Calculations on WTaK$_{2}$O$_{6}$(211) surface (No. 225) with r2SCAN meta-GGA yield an E$_{surf}$ of 1.23 J/m2.
With r2SCAN meta-GGA, we obtain for Si$_{15}$C$_{17}$ (No. 6) a B$_{0}$ of 233 GPa.
Calculations on RbSbO$_{3}$ (No. 34) with r²SCAN+rVV10 yield an atomic volume of 15.2 Å3/atom.
Calculations on In2Ge2O7 (P21/c) with r²SCAN+rVV10 yield a B$_{0}$ of 137 GPa.